Within SevenNet-0 (machine-learned potential), Ba2ZnB6O12 in No. 148 is found to have an elastic stiffness coefficient c44 of 10.61 GPa, a ν_VRH of 0.315, a longitudinal sound velocity v_l (polycrystalline) of 4.782 km/s, a transverse wave speed c_T in a polycrystalline solid of 2.485 km/s and a θ_D from the mean sound velocity of 361.1 K.
Within PET-OMat-S (machine-learned potential), Au2AgIn in No. 187 is found to have an E_form of -0.08 eV atom⁻¹.
InAlS3 in No. 194 was studied in SevenNet-l3i5 (machine-learned potential), where its E_form equals -0.71 eV atom⁻¹.
Within DFT (PBE), Li8VO6 in No. 148 ((0001) in-plane biaxial strain of +1%) is found to have a maximum local spin moment of 0.971 μB, a strain energy per atom of 0.907 meV/atom and an average in-plane stress (tensile positive) of 2.150 GPa.
TaSTe in No. 187 was studied in DFT-LDA, where its N(E) within ~0.2 eV of E_F equals 1.096 states/eV per atom.
TaSi5C3Ge3 in Cm was studied in DFT (PBEsol), where its cell volume per atom equals 15.0 Å3/atom.
Within revPBE, NiSbSe4 in No. 10 ((001) in-plane biaxial strain of +1.5%) is found to have a cell volume per atom of 23.6 Å3/atom.
skutterudite rhodium triantimonide was studied in DFT (PBE), where its polycrystalline shear modulus in the Voigt-Reuss-Hill approximation equals 52.16 GPa, its VRH-averaged elastic modulus E equals 130.8 GPa, its elastic stiffness coefficient c11 equals 173.1 GPa, its elastic stiffness coefficient c12 equals 46.59 GPa, its elastic stiffness coefficient c44 equals 45.84 GPa and its ν_VRH equals 0.254.
CsTlP2S6 in Imm2 (+1.2% biaxial strain in the (100) plane) was studied in DFT (PBEsol), where its cell volume per atom equals 27.4 Å3/atom.
Within PET-MAD-S 1.6 (machine-learned potential), TiWO5 in No. 31 is found to have a cell volume per atom of 13.1 Å3/atom.
SnSTe in No. 156 (ε_[0001] = +2%, uniaxial) was studied in r²SCAN+D3(BJ), where its lattice constant a equals 3.876 angstrom, its c equals 25.57 angstrom, its mass density equals 5.557 g/cc, its average nearest-neighbor distance ⟨d_NN⟩ equals 2.747 angstrom, its smallest first-neighbour distance of sulfur equals 2.630 angstrom and its d_max from S to its first coordination shell equals 2.649 angstrom.
Al3Se2S in Cm was studied in PBE+D3(BJ), where its cell volume per atom equals 23.5 Å3/atom.
Within DFT (PBEsol), ordered Na0.5Li0.5CrF4 in No. 71 ((100) in-plane biaxial strain of +1.6%) is found to have a cell volume per atom of 12.2 Å3/atom.
NdCo4Ga in P6/mmm was studied in DFT (PBE), where its cell volume per atom equals 14.7 Å3/atom.
A sheet of BiTeI was studied in HSE06 hybrid DFT (remark: doubtful), where its ionization energy equals 5.98 eV.
Within AM05, ordered Mg0.5Cd0.5Ga2O4 in No. 216 (remark: doubtful: it includes the strain energy of another functional's geometry) is found to have an E_form of -1.99 eV atom⁻¹.